1. ordered ZnSe₀.₈Te₀.₂ (R3m, No. 160): LDA hole effective mass (harmonic mean over directions) 0.237 m_0, arithmetic mean of the Voigt and Reuss shear moduli 29.38 GPa, isotropic Young's modulus in the Voigt–Reuss–Hill (VRH) scheme 76.94 GPa, C11 114.3 GPa, C12 47.09 GPa
2. Al1 Ga1 In2 N4 (Cm, No. 8): PBEsol mixing enthalpy with respect to Pm In₃GaN₄ and Pm Al₃GaN₄ 42.47 meV atom⁻¹